With r2SCAN+rVV10, we obtain for Hf2PNS (space group P3m1) a magnetic moment of 0.00 μB/atom.
Calculations on Co2Pd2Te (space group Fdd2, No. 43) with PBEsol yield a shear modulus of 34 GPa and a Young's modulus of 97 GPa.
Calculations on MgZn3Se4 (space group Pmn21) with HSE06 yield a theoretical band gap of 2.73 eV.
With r2SCAN, we obtain for SrNbWO6 (space group Pmn21, No. 31) a density of 6.44 g/cm³, an energy above competing phases of 38 meV/atom, a cohesive energy of 6.53 eV/atom and a states at Fermi level of 0.15 per eV per atom.